Q: What does r²SCAN give for a near-interfacial O_i defect in a heterostructure of a-Al2O3 on bixbyite In2O3(001) (0.0 Å into the amorphous Al2O3 from interface 2, bonded to 1 Al + 1 In + 1 O at charge +2, bonded to 4 In at charge -2) (remark: one site in one model; shallow levels aren't counted)?
A: The stable charge with the Fermi level at the VBM of bixbyite In2O3 is 2 e and the stable charge with the Fermi level at the CBM of bixbyite In2O3 is 0.00 e.